KBaP [F-43m] by HSE06 -> calculated minimum direct band gap 2.009 eV, Voigt–Reuss–Hill shear modulus 12.97 GPa, VRH-averaged elastic modulus E 33.38 GPa, elastic stiffness coefficient c11 50.91 GPa, elastic stiffness coefficient c12 13.67 GPa, elastic stiffness coefficient c44 10.15 GPa
LiScSn2O6 [R3] by HSE06 -> calculated minimum direct band gap 4.503 eV
SnAl2O4 [Cmcm] by GW (G₀W₀@r2SCAN) -> calculated minimum direct band gap 3.220 eV
36H-carborundum, biaxial ε∥ = -0.5%, (0001) plane by HSE06 -> calculated minimum direct band gap 3.942 eV; vs observed: unstrained SiC (3C, F-43m): smallest direct gap 6.0 eV (298 K)
Ga5Al3TeSe7 [P3m1], (0001) plane strained biaxially by -2.25%, remaining dimensions unchanged by HSE06+D3 -> calculated minimum direct band gap 1.438 eV, strain energy 10.13 meV per atom, mean in-plane stress σ∥ (positive = tensile) -2.895 GPa
Mg2ZrPbO6 [R3] by WC -> calculated minimum direct band gap 2.389 eV
C5H6N2O5 [P-1], -1.2% biaxial strain in the (001) plane by r2SCAN+rVV10 -> calculated minimum direct band gap 2.854 eV
Ga5Al3P6As2 [Cm] by B1WC -> calculated minimum direct band gap 2.512 eV
SnZn2F6 [P-62m] by HSE06@PBE -> calculated minimum direct band gap 4.595 eV
FeGe2C6P6 [P-31m] by r2SCAN0 -> calculated minimum direct band gap 2.135 eV
In2PbF4 [I4/mmm] by HSE06 -> calculated minimum direct band gap 2.815 eV, median optical transition energy 4.859 eV
Li4Ga2Al2Se3S5 [P1] by ωB97X -> calculated minimum direct band gap 8.819 eV
Zn3STe2 [Imm2] by EV93 -> calculated minimum direct band gap 1.707 eV
Zr4Ru8SnGe3 [Pm-3m], fixed Ti4Ru8SnGe3 cell by HSE06 -> calculated minimum direct band gap 0.692 eV
SnBi2PbO6 [R3] by evGW0@r2SCAN -> calculated minimum direct band gap 3.055 eV
rosiaite (lead metaantimonate) by HSE06@PBE -> calculated minimum direct band gap 3.641 eV
ScGa2AlN4 [Pmm2] by r²SCAN -> calculated minimum direct band gap 3.162 eV
HfAl2F8 [C2/m] by GW (G₀W₀@HSE06) -> calculated minimum direct band gap 6.709 eV
C5H5NO3S [P2_1/c] by HSE06+D3 -> calculated minimum direct band gap 4.357 eV
C7H10O5 [P21], at 2 GPa by r2SCAN+D3(BJ) -> calculated minimum direct band gap 4.940 eV
C22H24S4 [P-1] by r2SCAN+D3(BJ) -> calculated minimum direct band gap 1.892 eV
MgCdZnSnS4 [I-4] by HSE06 -> calculated minimum direct band gap 2.541 eV
C2N2S3 [Pnma], at 4 GPa by GW (G₀W₀@PBEsol) -> calculated minimum direct band gap 4.246 eV
CsHgGaF6 [P312] by SCAN0 -> calculated minimum direct band gap 6.233 eV
Pb2Cd3SeTe4 [Cm] by HSE06 -> calculated minimum direct band gap 1.940 eV
Cu2InAlO4 [P2/m], at 4.5 GPa by mBJ -> calculated minimum direct band gap 1.547 eV
davemaoite (monocalcium silicate) [Pm-3m] by HSE06 -> calculated minimum direct band gap 6.913 eV, mh* (harmonic average over directions) 0.858 m₀
CTe2 [Cmce], at 0.5 GPa by rVV10 (remark: doubtful: the gap is so narrow that the bands may be crossed or inverted) -> calculated minimum direct band gap 0.423 eV
SnCd3SeTe3 [Amm2], under +4.5% shear between [100] and [010] by HSE06 -> calculated minimum direct band gap 1.390 eV, strain energy 2.267 meV per atom, shearing stress 0.485 GPa
wurtzstannite copper zinc tin sulphide, biaxial ε∥ = -2.4%, (010) plane by HSE06 -> calculated minimum direct band gap 1.477 eV, strain energy 9.585 meV per atom, mean in-plane stress σ∥ (positive = tensile) -3.134 GPa
Cd2Sn3ZnO6 [P4mm] by r2SCANh -> calculated minimum direct band gap 1.694 eV
Si6H14O5 [C2], at 3 GPa by HSE06+D3 -> calculated minimum direct band gap 4.713 eV